Calculated properties

[r²SCAN] Ti (titanium), slab model of the (001) surface, ~12 Å thick, outermost Ti replaced by Sb: N(E) within ~0.2 eV of EF = 0.897 states/eV per atom